DFT results

Compound  Symmetry  Theory  Calculated fundamental gap including spin–orbit effects [eV]
Ba3SbO  Pm-3m  r2SCAN+rVV10  0.00
Sn2CrTi6  P-62m  DFT (r2SCAN)  0.00
AuCr4V5  P4/mmm  DFT (r2SCAN)  0.00
Ba4GeI3  P2/c  r2SCAN+rVV10  0.00
Pd2SrSbAs  P4/nmm  DFT (r2SCAN)  0.00
AuPt2Mg3Sc3  P-62m  DFT (r2SCAN)  0.00
ordered BaHg0.5Cd0.5Pb  P3m1  hybrid DFT (HSE06)  0.00
Ag3Te2S  Cmcm  hybrid DFT (HSE06)  0.00
Ti5Si2Te2  Cmce  DFT (r2SCAN)  0.00
Heusler LiAg2Sn  Fm-3m  DFT (r2SCAN)  0.00
GaPt9Zr2  P4/mmm  DFT (r2SCAN)  0.00
ordered Sc3SbTe1.5Se0.5  C2/m  hybrid DFT (HSE06)  0.00